PBEsol run on V2MnFe (P4/mmm), (110) surface, 6.0 Å film finished: average nearest-neighbor distance = 2.395 Å, film thickness (nucleus to nucleus) = 4.093 Å, minimum atomic pair distance r_min = 2.331 Å
rVV10 run on CuSnO2 (P4mm), nanosheet, number of layers: 2 finished: average nearest-neighbor distance = 2.040 Å, distance between the outermost atomic planes = 6.000 Å, average layer-to-layer distance = 4.419 Å
PBE+D3(BJ) run on InS (indium monosulfide) (P6_3/mmc), nanosheet, number of layers: 3 finished: average nearest-neighbor distance = 2.536 Å, distance between the outermost atomic planes = 21.36 Å, average layer-to-layer distance = 8.088 Å
r²SCAN+D3(BJ) run on PbZrBr6 (P312), sheet, 3 layers finished: average nearest-neighbor distance = 2.685 Å, distance between the outermost atomic planes = 15.72 Å, average layer-to-layer distance = 6.310 Å
PBEsol run on (110)-oriented B1 lead(II) sulfide surface, slab thickness = 6.3 Å finished: average nearest-neighbor distance = 2.866 Å, film thickness (nucleus to nucleus) = 3.958 Å, minimum atomic pair distance r_min = 2.858 Å
PBEsol run on AlTaO4 (aluminum tantalate) (C2/m), (001) face, slab thickness = 12.3 Å finished: average nearest-neighbor distance = 1.865 Å, film thickness (nucleus to nucleus) = 10.75 Å, minimum atomic pair distance r_min = 1.794 Å
PBEsol run on (0001)-oriented GaInO3 surface (R-3), slab thickness = 4.7 Å finished: average nearest-neighbor distance = 1.994 Å, film thickness (nucleus to nucleus) = 3.039 Å, minimum atomic pair distance r_min = 1.991 Å
PBEsol run on SiGe3H, nanosheet, chlorine replacing the outermost hydrogen finished: average nearest-neighbor distance = 2.308 Å, distance between the outermost atomic planes = 14.85 Å, distance from a substituted site to the nearest host atom in the film = 2.162 Å
rev-vdW-DF2 run on 3R-MoTe2 (R3m), sheet, 3 layers finished: average nearest-neighbor distance = 2.730 Å, distance between the outermost atomic planes = 17.71 Å, average layer-to-layer distance = 7.045 Å
r2SCAN run on (110)-oriented MgPb2SeTe2 surface (I4mm), slab thickness = 9.4 Å finished: average nearest-neighbor distance = 2.898 Å, film thickness (nucleus to nucleus) = 6.521 Å, minimum atomic pair distance r_min = 2.676 Å
PBE run on TiW2 (Fmmm), (100) surface, 4.8 Å film finished: average nearest-neighbor distance = 2.578 Å, film thickness (nucleus to nucleus) = 3.131 Å, minimum atomic pair distance r_min = 2.543 Å
PBEsol run on (11-20)-oriented Pb5S3Te2 surface (R-3m), slab thickness = 8.6 Å finished: average nearest-neighbor distance = 2.794 Å, film thickness (nucleus to nucleus) = 6.873 Å, minimum atomic pair distance r_min = 2.722 Å
PBE run on (100)-oriented NbTaSe8 surface (P422), slab thickness = 18.0 Å finished: average nearest-neighbor distance = 2.594 Å, film thickness (nucleus to nucleus) = 15.83 Å, minimum atomic pair distance r_min = 2.536 Å
PBEsol run on (001)-oriented MnP-type nickel monosilicide surface, slab thickness = 5.5 Å finished: average nearest-neighbor distance = 2.224 Å, film thickness (nucleus to nucleus) = 3.843 Å, minimum atomic pair distance r_min = 2.197 Å
PBE+D3(BJ) run on ZnSnSe2 (R3m), nanosheet, 1-layer slab finished: average nearest-neighbor distance = 2.563 Å, distance between the outermost atomic planes = 4.898 Å, lattice parameter a = 3.991 Å
PBE run on PbCdSSe (R3m), (11-20) surface, 6.2 Å film finished: average nearest-neighbor distance = 2.634 Å, film thickness (nucleus to nucleus) = 4.941 Å, minimum atomic pair distance r_min = 2.519 Å
PBEsol run on ZnPt3, (111) slab, approximately 9 Å thick, with Al on the outermost Zn sites finished: average nearest-neighbor distance = 2.694 Å, distance between the outermost atomic planes = 6.643 Å, distance from a substituted site to the nearest host atom in the film = 2.687 Å
PBEsol run on (100)-oriented Nb3TaN4 surface (Imm2), slab thickness = 7.4 Å finished: average nearest-neighbor distance = 2.091 Å, film thickness (nucleus to nucleus) = 5.874 Å, minimum atomic pair distance r_min = 1.993 Å
PBEsol run on (11-20)-oriented CrNaSe2 surface (R-3m), slab thickness = 3.7 Å finished: average nearest-neighbor distance = 2.519 Å, film thickness (nucleus to nucleus) = 2.157 Å, minimum atomic pair distance r_min = 2.391 Å
PBEsol run on Mo (molybdenum), (111) slab, approximately 8 Å thick, with W on the outermost Mo sites finished: average nearest-neighbor distance = 2.553 Å, distance between the outermost atomic planes = 6.632 Å, distance from a substituted site to the nearest host atom in the film = 2.447 Å
r2SCAN run on (110)-oriented chalcopyrite cadmium germanium arsenide surface, slab thickness = 8.6 Å finished: average nearest-neighbor distance = 2.462 Å, film thickness (nucleus to nucleus) = 7.338 Å, minimum atomic pair distance r_min = 2.329 Å
r2SCAN run on (11-20)-oriented In5P2AsSb2 surface (R3m), slab thickness = 6.5 Å finished: average nearest-neighbor distance = 2.628 Å, film thickness (nucleus to nucleus) = 5.252 Å, minimum atomic pair distance r_min = 2.518 Å
PBEsol run on (100)-oriented Si4C surface (I-4m2), slab thickness = 7.0 Å finished: average nearest-neighbor distance = 2.054 Å, film thickness (nucleus to nucleus) = 6.349 Å, minimum atomic pair distance r_min = 1.844 Å
PBEsol run on (001)-oriented NiCo5 surface (P2/m), slab thickness = 18.0 Å finished: average nearest-neighbor distance = 2.416 Å, film thickness (nucleus to nucleus) = 15.93 Å, minimum atomic pair distance r_min = 2.391 Å